We ran r²SCAN on TiMnBe (Imma) and found that its volume is 12.6 Å³/atom.
When Ra2FeTaO6 (#123) is calculated with PBE+U, the volume is 14.9 Å³/atom.